| Formula | Symmetry | System | Theory | Remark | Result |
|---|---|---|---|---|---|
| Mg2CdZnO4 | No. 156 | (11-20) surface, d_slab = 5.0 Å | DFT-HSE06 | - | surface energy 1.09 J/m2 |
| Zr6RuTeSe | No. 174 | - | rMS-RPBEl | - | formation energy -0.69 eV/atom |
| Ta2Se | No. 129 | freestanding sheet, layer count 2 | DFT (LDA) | - | density of states within about 0.2 eV of the Fermi level 0.685 states/eV per atom |
| Li3AgCu2P2S8 | C2 | - | DFT-HSE06 | - | energy of mixing from Ag2CuPS4 and Li2CuPS4 in the Aem2 structure 1.700 meV/atom |
| LaIr3Pt2 | No. 191 | cobalt substituting for platinum (Co(Pt)), on 1 of 12 sublattice sites | DFT-PBEsol | - | substitution energy 0.87 eV |
| AgZnInSe3 | No. 8 | - | DFT-PBEsol | without LO-TO splitting | highest zone-center phonon frequency 227 cm-1 |
| MgLa2Zn | No. 123 | (110) surface, d_slab = 5.3 Å | HISS | - | density of states within about 0.2 eV of the Fermi level 0.606 states/eV per atom |
| Ba4GeBr4 | No. 12 | (010) surface, d_slab = 9.5 Å | DFT-PBEsol | - | ionization energy 2.48 eV |
| Ta4AuC3 | No. 194 | indium substituting for gold (In(Au)), with 25% indium | HSE12s | - | density of states within about 0.4 eV of the Fermi level 0.307 states/eV per atom |
| Y2Pt3Al | No. 194 | - | GAM | doubtful: it includes the strain energy of another functional's geometry | formation energy -0.89 eV/atom |
| Rh2ZnIn5 | P42/m | (001) surface, 10.7 Å film | HSE03 | - | calculated band gap 0.00 eV |
| Hf2GeN | P63/mmc | - | PET-MAD-S 1.6 (machine-learned potential) | - | formation energy -1.25 eV/atom |